Computed values

CaRh (space group Cmcm) / r²SCAN / ΔEf: -0.35 eV/atom
LaRu₂Sn₂ (space group I4/mmm) / r²SCAN / Fermi-level density of states: 0.47 per eV per atom